formula, space group, system, functional, static dielectric constant used in AMSET, ħω_po [meV]
In2GaAlSiTe4, P1, "temperature: 600, bands: hse06, carriers: electrons, doping: 19", phonons at Γ and the response to a field (r2SCAN+rVV10), 12.1, 22